First-principles data

La1 Pt3 Sn1 in I4mm, No. 107
functional: DFT (r2SCAN)
small-sphere absorption in water over the 400–700 nm range: 16 μm²/μm³
small-sphere absorption in water over the 700–1350 nm range: 5.3 μm²/μm³

La3 Ni1 Pt2 Sn2 Zn1 in Amm2, No. 38
functional: DFT (r2SCAN)
small-sphere absorption in water over the 400–700 nm range: 16 μm²/μm³
small-sphere absorption in water over the 700–1350 nm range: 4.6 μm²/μm³

Ga1 La1 Rh1 in Pnma, No. 62
functional: DFT (r2SCAN)
small-sphere absorption in water over the 400–700 nm range: 14 μm²/μm³
small-sphere absorption in water over the 700–1350 nm range: 5.3 μm²/μm³

Ba2ZnTcO6 in Fm-3m
functional: DFT (r2SCAN)
small-sphere absorption in water over the 400–700 nm range: 6.1 μm²/μm³
small-sphere absorption in water over the 700–1350 nm range: 0.27 μm²/μm³

Hf1 Sn2 in Cmcm, No. 63
functional: DFT (r2SCAN)
small-sphere absorption in water over the 400–700 nm range: 10 μm²/μm³
small-sphere absorption in water over the 700–1350 nm range: 4.1 μm²/μm³

NiRhP in P4/nmm
functional: DFT (r2SCAN)
small-sphere absorption in water over the 400–700 nm range: 12 μm²/μm³
small-sphere absorption in water over the 700–1350 nm range: 3.3 μm²/μm³

Ti4AlSn in C2/m
functional: DFT (r2SCAN)
small-sphere absorption in water over the 400–700 nm range: 13 μm²/μm³
small-sphere absorption in water over the 700–1350 nm range: 4.5 μm²/μm³

Pt2 S2 Y7 in Imm2, No. 44
functional: DFT (r2SCAN)
small-sphere absorption in water over the 400–700 nm range: 23 μm²/μm³
small-sphere absorption in water over the 700–1350 nm range: 7.1 μm²/μm³

Au1 Ge2 In6 in P-62m, No. 189
functional: DFT (r2SCAN)
small-sphere absorption in water over the 400–700 nm range: 6.5 μm²/μm³
small-sphere absorption in water over the 700–1350 nm range: 1.9 μm²/μm³

Pt9 Sc1 Ti2 in P4/mmm, No. 123
functional: DFT (r2SCAN)
small-sphere absorption in water over the 400–700 nm range: 6.6 μm²/μm³
small-sphere absorption in water over the 700–1350 nm range: 2.6 μm²/μm³

Au1 Ga4 La1 in P2_1/m, No. 11
functional: DFT (r2SCAN)
small-sphere absorption in water over the 400–700 nm range: 13 μm²/μm³
small-sphere absorption in water over the 700–1350 nm range: 3.7 μm²/μm³

Ag1 Sc2 Zn3 in Fmmm, No. 69
functional: DFT (r2SCAN)
small-sphere absorption in water over the 400–700 nm range: 25 μm²/μm³
small-sphere absorption in water over the 700–1350 nm range: 6.0 μm²/μm³